## clean W(110) surface, surface W atom (bonded to 10 W, and to Al of the adsorbate; level with the adsorbate-free surface's top heavy atom; one of 3 alike) beside the adsorbed product of the step AlMe* → Al* + Me* (earlier: AlMe3 monomer dissociates at its bond to Me, then the fragment gives Me to the face), surface coverage 0.88 nm⁻²
r2SCAN on r2SCAN+rVV10 geometries results
remark: the product may have lower forms
Bader effective charge of tungsten in the ground state: -0.42 e
W Bader charge (core-hole state, incl. hole charge): -1.04 e
difference between the highest and lowest initial-state W 4f7/2 shifts of like atoms: 0.31 eV